First-principles data

crystal  space group  functional  remark  ΔHf [eV/atom]
Co3RhRu  Cm, monoclinic  PBEsol  -  0.1
ordered MgHfSb0.25As0.75  Amm2, orthorhombic  PBEsol  -  -0.5
Pt3NbS8  P-3m1, trigonal  rVV10  -  -0.5
Au3GeSb  P-1  r2SCAN  doubtful  0.1